{"formula": "a free-standing (001) film of 3 cation layers cut from polar orthorhombic (Pca21) HfO2", "case": "polar axis c, with 1 × (OH⁻ added on the positive face and H⁺ added on the negative face) per 26 Å² cell", "xc": "HSE06 on r2SCAN+rVV10 geometries", "remark": "not checked against measurements", "γ_surf (mean of both faces, relative to the crystal and free H2O at 0 K) [J/m2]": 1.26, "energy with respect to the bulk monoclinic (P21/c) phase and isolated H2O at 0 K [meV per cation]": 759.7, "E(parent bulk) − E(monoclinic P21/c bulk) [meV per cation]": 72.4, "energy of reaction of the pristine film with H2O, per charge pair formed on its faces (negative if exothermic) [eV]": -3.299}
{"formula": "am-InGaZnO4", "case": "O atom (bonded to 1 In, 1 Ga and 2 Zn; 2.69 Å from the defect) at an O vacancy holding one H (charge -1; as H on metal; the missing O was bonded to 1 In and 3 Zn; nearest metals Zn at 1.7 Å, Zn at 1.9 Å, Zn at 2.6 Å, In at 3.1 Å and Ga at 3.3 Å)", "xc": "LAK on r2SCAN geometries", "remark": "such values missed their lab check; a learned potential made the glass; metals trap two of the electrons, and in HSE06 such forms are almost never as stable as charge +1", "C_Q (e²qQ/h) of ¹⁷O [MHz]": 2.68}
{"formula": "nitrogen-doped t-Hf0.5Zr0.5O2 (P42/nmc), anion-site dopant fraction 3.12%, compensating oxygen-vacancy fraction 1.56% of O sites", "case": "cell and ions relaxed to zero stress, single Hf16Zr16O61N2 SQS cell", "xc": "r2SCAN+rVV10", "remark": "not checked against measurements", "average ion-clamped dielectric constant ε∞": 5.03}
{"formula": "short-circuited Ir(111)/Pca2_1-HfO2(001)/Ir(111) heterostructure", "case": "8 cation planes thick, fcc Ir strained to fit the film, abrupt single-domain model, polarization counted from cubic fluorite, planes counted from the interface that the polarization points away from", "xc": "r2SCAN+rVV10", "remark": "not checked against measurements; the electrode is strained by up to 6.4%", "layer-resolved out-of-plane cation–anion polar shift (cation layer 2) [Å]": 0.29, "layer-resolved out-of-plane cation–anion polar shift (cation layer 3) [Å]": 0.30, "layer-resolved out-of-plane cation–anion polar shift (cation layer 4) [Å]": 0.30, "layer-resolved out-of-plane cation–anion polar shift (cation layer 5) [Å]": 0.30, "layer-resolved out-of-plane cation–anion polar shift (cation layer 6) [Å]": 0.31, "layer-resolved out-of-plane cation–anion polar shift (cation layer 7) [Å]": 0.31}
{"formula": "elementary step Al(CH3)3* + * → Al(CH3)2* + CH3* on W(110)", "xc": "harmonic transition-state theory on optB88-vdW//rev-vdW-DF2", "remark": "the same calculation in rev-vdW-DF2 missed its lab check on barriers; the saddle is mainly another motion than the bond's breaking", "log10 of the rate constant of the forward reaction in s⁻¹ at 200 °C": 12.6, "log10 of the rate constant of the forward reaction in s⁻¹ at 300 °C": 12.7, "log10 of the rate constant of the forward reaction in s⁻¹ at 400 °C": 12.8, "base-10 logarithm of the per-site reverse rate constant in s⁻¹ at 300 °C and unit coverages": 6.3, "log₁₀ of the surface reaction probability per collision from the gas phase at 300 °C": 0.0}
{"formula": "AlN", "sg": "P63mc", "case": "recoiling Al atom, wurtzite structure, bonded to 4 N, 192-atom cell at 0 K, kicked along [0.78 0.11 -0.89 -1], 52° from pointing at a bonded neighbour, on a line that passes 1.0 Å from the Al atom 4.2 Å ahead, one trajectory after a recoil of 42.8 eV", "xc": "r²SCAN", "remark": "not checked against measurements", "stored defect energy after relaxation [eV]": 11.44}
{"formula": "amorphous oxide of In and Ga in the atomic ratio 2:1", "case": "O atom (bonded to 3 In and 1 Ga; 2.55 Å from the defect) at interstitial H (charge -1; as H on metal; nearest metals In at 1.8 Å, In at 2.2 Å, In at 2.5 Å, In at 3.0 Å and In at 3.2 Å)", "xc": "LAK on r2SCAN geometries", "remark": "such values missed their lab check; a learned potential made the glass; usually not the lowest form at this charge; includes a lasting rearrangement of the glass", "C_Q (e²qQ/h) of ¹⁷O [MHz]": -3.15}
{"formula": "β-Si3N4(0001) surface with 6.0 NH2 and 6.0 NH groups per nm²", "case": "C atom (in C4H12NSi; bonded to 2 H, N and C; one of 2 alike) of the adsorbed product of the step N-H* + SiH2(NEt2)2 → N-SiH2(NEt2)* + HNEt2, coverage 0.67 × 10¹⁴ cm⁻²", "xc": "r2SCAN ΔSCF on r2SCAN+rVV10 geometries", "remark": "not checked against measurements; the product may have lower forms", "core-level C 1s binding-energy shift (relative to C bonded to 2 H, N and C in gaseous SiH2(NEt2)2) [eV]": -1.22, "initial-state part of the C 1s shift (relative to C bonded to 2 H, N and C in gaseous SiH2(NEt2)2) [eV]": -0.34, "final-state (screening) part of the C 1s shift (relative to C bonded to 2 H, N and C in gaseous SiH2(NEt2)2) [eV]": -0.88}